DFT results

When interstitial F in luzonite Ga3AlAs4 (space group P-43m) (an ordered alloy) is calculated with HSE06 hybrid DFT, the distance from the F atom to its nearest neighbour, Al (charge +1) is 1.76 Å and the distance from the F atom to its nearest neighbour, Al (charge -1) is 1.82 Å.